Calculations on a two-atom system of uncharged K and Sn in free space (lowest electronic state found, relative to the separate atoms) with scalar-relativistic CCSD(T) (remark: not checked against measurements) yield an interatomic potential at 0.3 Å of 6554.6 eV, an interatomic potential at 0.35 Å of 4422.0 eV, an interatomic potential at 0.4 Å of 3108.0 eV, an interatomic potential at 0.45 Å of 2259.9 eV, an interatomic potential at 0.5 Å of 1691.8 eV and an interatomic potential at 0.6 Å of 995.3 eV.

With DFT-HSE06, we obtain for substitutional Pt on the Ga site in InGaZnO4 (indium gallium zinc oxide) (P2/m) (Ga and Zn ordered in rows, charge +2, spin 1/2, about C1 symmetry, nucleus: In with 6 O at 2.13 to 2.25 Å, 3.68 Å from the atom with the most spin) (remark: the isotropic part lacks core polarization) an A(¹¹⁵In) principal value (smallest in magnitude) of -3.42 MHz, an intermediate-magnitude principal value of the ¹¹⁵In hyperfine tensor of -4.17 MHz and an A(¹¹⁵In) principal value (largest in magnitude) of -4.39 MHz.

With RPBE, we obtain for NO adsorbed on TiN(111), with a full layer of O in the places of the next N, and H on one O in three (coverage 1.08 per nm², intact) (remark: an idealized termination; a bond of the surface opens) a shortest O_ads–Ti_surf bond distance of 1.88 Å.

With transition-state theory on PBEsol with r²SCAN+rVV10's prefactor, we obtain for an isolated Mo adatom on one Al layer pseudomorphic with Ru(0001) (remark: not checked against measurements; functionals disagree on its spin; the added element's arrangement is assumed) a hopping rate per path in the easiest direction at 25 °C of 1.4e+09 s⁻¹, a hopping rate per path in the easiest direction at 100 °C of 6.6e+09 s⁻¹, a hopping rate per path in the easiest direction at 250 °C of 3.8e+10 s⁻¹ and a hopping rate per path in the easiest direction at 400 °C of 1e+11 s⁻¹.

With r²SCAN on HSE06 geometries, we obtain for interstitial Co in monoclinic hafnium(IV) oxide (P21/c) (charge +1, spin 1, about Ci symmetry, nucleus: Co with 4 O at 2.00 to 2.04 Å and 2 Hf at 2.48 Å, part of the defect and with the most spin) (remark: transition-metal guests' couplings missed their lab check; the orbital term is left out, and may be large; in a test radical the isotropic part was over 25% off the all-electron value) a one-third of the trace of the ⁵⁹Co hyperfine tensor of -62.3 MHz and an axial part (A_∥ − A_iso)/2 of the ⁵⁹Co hyperfine coupling of 39.0 MHz.

Calculations on an O atom (bonded to 3 In; 3.50 Å from the defect) at an O vacancy (charge 0; the missing O was bonded to 1 In and 3 Ga; nearest metals In at 1.8 Å, Ga at 2.0 Å, Ga at 2.3 Å, Ga at 2.3 Å and Zn at 3.5 Å) in In-Ga-Zn oxide (amorphous, 2:3:1 metal atomic ratio) with DFT-r2SCAN (remark: not checked against measurements; a learned potential made the glass; with the core hole its sign may differ) yield an initial-state chemical shift of the O 1s binding energy from its mean in the defect-free film of -0.48 eV and a change in the atom's initial-state O 1s binding energy on introducing the defect of -0.04 eV.

With DD-PBE0, we obtain for an O vacancy holding one H in amorphous In-Ga-Zn oxide (In:Ga:Zn = 1:3:2) (mean over sites, Fermi level at the conduction band minimum, against ½O2 and ½H2) (remark: a learned potential made the glass; not checked against measurements; some of its traps are shallow in r2SCAN, and may ionise in a larger cell) an E_f (q = -1) of 4.09 eV.

With DFT-PBEsol, we obtain for interstitial Hf in β-trisilicon tetranitride (in the lowest form on its migration path) (remark: the supercell may bias an open shell's anisotropy; not checked against measurements) a lowest eigenvalue of the elastic dipole tensor in charge state +2, with the Fermi level at the VBM (positive for lattice expansion) of 6.5 eV, an intermediate principal value of the elastic dipole tensor (positive = expansive) for charge state +2, Fermi level at the VBM of 7.0 eV and a P_1 in the +2 charge state for E_F = E_v (elastic dipole principal values ordered P_1 ≥ P_2 ≥ P_3, positive for dilatation of the crystal) of 7.0 eV.

Calculations on the ligand transfer F* + SiCl2(CH3)2 → Cl* + SiFCl(CH3)2, which hands Cl to a top Zr atom (originally bonded to 5 F and 3 O) on F-covered monoclinic ZrO2(-111), 18.0 F atoms/nm² (1.33 nm² cell) with HSE06-D3(BJ)//r²SCAN+rVV10 (remark: not checked against measurements; the starting site has a lower form; the surface is metastable, as it has a lower form) yield an E_ads before reaction (negative = bound) of -0.73 eV, an energy of the adsorbed products relative to the separated reactants, before desorption of -0.58 eV and a reaction energy from the separated reactants to the separated products, in the surface's lowest form found of -0.10 eV.

Calculations on substitutional Al on the C site in 4H-carborundum (P63mc) (4H polytype, hexagonal (h) C site, charge +1, 2 unpaired electrons) with DFT-r2SCAN yield an off-center displacement of Al of 0.06 Å.

With DFT (LDA), we obtain for polar orthorhombic (Pca21) HfO2 with Sc on 6.25% of the cation sites and Nb on 6.25% of the cation sites (stress-free, one quasi-random Hf28Sc2Nb2O64 cell) (remark: not checked against measurements) a lattice constant a of 5.174 Å, a b-axis length of 4.965 Å and a unit-cell edge c of 4.988 Å.

With DFT-HSE06, we obtain for substitutional F on the O site in quartz (silicon(IV) oxide) (P3221) (net spin 0 μB at charge +1 and 1 μB at charge 0) (remark: one charge is never the lowest (negative U); one vibration describes it poorly; such values missed their lab check) a Huang–Rhys factor S for relaxation in charge state +1 from the geometry of charge state 0 of 53, an effective mode energy in charge state +1, one-dimensional +1/0 configuration coordinate of 57 meV, an effective mode energy in charge state 0, one-dimensional +1/0 configuration coordinate of 43 meV and a luminescence band width at 0 K for capture of a hole by the defect with charge 0 of 0.66 eV.

Calculations on a vacant N site near the interface of SiO2 on both polar faces of GaN (5.9 Å into the GaN from interface 2, the N face, (000-1), of GaN against SiO2, at a site bonded to 4 Ga) with HISS (remark: one site in one model; the same calculation in HSE06 missed its lab check) yield an effective U for charge state +1 of 2.77 eV and an effective U for charge state 0 of 0.06 eV.

With ωB97M-V//ωB97X-D3(BJ), we obtain for gaseous GeBr2 (name: dibromogermylene) (remark: not checked against measurements) an AIE of 9.64 eV, an EA_vert of 1.35 eV, an AEA of 1.62 eV and a vertical electron detachment energy of the anion of 1.81 eV.

Calculations on the reaction Rh(cod)(Cp)* → Rh(cyclo[CH2CH2CHCHCH2CHCHCH])(Cp)* + H* on Rh(111) precovered with 5.7 NH per nm² (1.57 nm² cell, cod: 1,5-cyclooctadiene) with harmonic transition-state theory on optB88-vdW//rev-vdW-DF2 (remark: the same calculation in rev-vdW-DF2 missed its lab check on clean surfaces' barriers; may be too fast, as any rise to the separated fragments isn't counted) yield a log10 of the forward rate coefficient in s⁻¹ at 200 °C of -0.8, a log10 of the forward rate coefficient in s⁻¹ at 300 °C of 1.6, a log10 of the forward rate coefficient in s⁻¹ at 400 °C of 3.4 and a log10 of the probability of reaction per impinging gas molecule at 300 °C, provided the layer does not block it of -5.9.

With RPBE//rev-vdW-DF2, we obtain for the reaction ScHBr2* → ScBr2* + H* on Al/Sc-terminated Al3Sc(111) (remark: this method puts whole depositions too far uphill) a ΔE_r (each adsorbed species calculated separately) of -0.14 eV.

Calculations on HfCl4 adsorbed on a full inhibitor layer of CF3COOH (bound by CF3COOH → C2OF3* + O* + ½ H2; 3.4 per nm²) on bare W(110) (1.48 nm² cell) with transition-state theory on optB88-vdW//r²SCAN+rVV10 (remark: not checked against measurements; with estimated vibrations) yield an Arrhenius parameter E_a of molecular desorption at 250 °C of 1.09 eV, a log10(k_des/s⁻¹) for molecular desorption at 150 °C of 5.4, a log10(k_des/s⁻¹) for molecular desorption at 250 °C of 7.8 and a log10(k_des/s⁻¹) for molecular desorption at 350 °C of 9.5.

Calculations on chd adsorbed on Mo/N-terminated β-Mo2N(001) (chd: 1,3-cyclohexadiene) with optB88-vdW//rev-vdW-DF2 (remark: the same calculation in rev-vdW-DF2 missed its lab check on binding energies) yield a ΔG_ads (harmonic approximation, 200 °C, 10 Pa) of -1.28 eV, a ΔG_ads (harmonic approximation, 300 °C, 10 Pa) of -0.99 eV and a ΔG_ads (harmonic approximation, 400 °C, 10 Pa) of -0.70 eV.

With rev-vdW-DF2, we obtain for SiHCH2CHCH2/δ-Ni2Si(100) (Ni-terminated, axes b < a < c) a d_Si–H of the adsorbed species of 1.66 Å.

Calculations on substitutional I on the Si site in β-moly disilicide (in the growth that favours it most, with chemical potentials relative to the elements of -1.06 eV for I and -0.49 eV for Si) with r²SCAN with HSE06 band edges (remark: an unsure finite-size correction; not checked against measurements) yield an E_f(q = +3, E_F = E_VBM) of 7.24 eV, an E_f(q = +2, E_F = E_VBM) of 7.68 eV, an E_f(q = +1, E_F = E_VBM) of 8.10 eV and a formation energy for E_F in the middle of the band gap of 8.05 eV.

Calculations on the gas-phase dissociative electron attachment e⁻ + NbI → Nb + I⁻ with PBE0-D3(BJ)//ωB97X-D3(BJ) (remark: not checked against measurements) yield a thermodynamic threshold energy at 0 K of 0.20 eV.

With r²SCAN on r²SCAN+rVV10 geometries, we obtain for the reaction B-O + H2O → B-OH + H-O of one molecule with one B-O bond in Si30B8O72 model of borosilicate glass with four B for every 15 Si (at one 1.36 Å bond picked for a low transition state, with the attacked B bonded to 3 O, and the leaving O to 1 B and 1 Si at an angle of 141° to the bond) (remark: the same calculation in r2SCAN+rVV10 missed its lab check on reaction energies; the glass is a bond-switching model) a reaction energy ΔE referenced to the isolated molecule and the bare glass, negative if favorable of -0.40 eV.

Calculations on Ti at the Mo(110)/β-Si3N4(0001) coincidence interface (one solute atom per 1.05 nm², matched at 15:2 surface cells, rotated by 19.5°, Si3N4 strained by 3.6% and 1.5%) with DFT-r2SCAN (remark: this method missed its lab check; an idealized interface, with no sites tried inside the Si3N4) yield a Rice-Wang strengthening energy per solute atom (positive = strengthening, negative = embrittling), solute remaining on the Mo surface of 0.58 eV and a work of separation with solute minus that without, per area (solute on the Mo side of the fracture) of 0.09 J/m^2.

With PBEsol ΔSCF on r²SCAN geometries, we obtain for a Ti atom (bonded to 5 N at 2.02 to 2.20 Å and 1 F at 2.17 Å; bonded to the added F; in the electrode's outer plane) at F on O's site (2.1 Å into the monoclinic HfO2(010) from the electrode's outer plane) in a stack of TiN(001)/m-HfO2(010)/TiN(001) stack (remark: atoms' shifts narrowly missed their lab check; one small model of the interface; the stack has a lower, rebuilt form; includes a wider rearrangement of the stack; atoms move off their sites) a Fermi-level-referenced Ti 2p3/2 binding energy (calibrated with one measured line) of 455.51 eV, a ΔBE of Ti 2p (reference: mean line inside the electrode, defect absent) of -0.02 eV, an initial-state term of the Ti 2p XPS chemical shift, measured from the mean peak position within the electrode of the model without the defect of 0.01 eV and a final-state contribution to the Ti 2p core-level shift relative to the mean line inside the electrode without the defect of -0.03 eV.